Calculated properties

r2SCAN+D3(BJ) run on monoclinic ZrO2 (P21/c), Au substituting for Zr, 1 in 8 finished: cell spin magnetic moment = 1 μ_B, max. atomic spin moment ms = 0.357 μ_B
DFT (LDA) run on SnAg2Ca (Pmmn), (100) surface plane, 12.2 Å film finished: calculated bandgap energy = 0.00 eV
HISS+SOC run on NiS2, Pt at the Ni position in a sheet, 1 in 8 finished: ionisation energy = 6.79 eV
revTPSS run on SiTe2 (P4_12_12) (remark: doubtful: it includes the strain energy of another functional's geometry) finished: formation energy from the elements = 0.01 eV atom⁻¹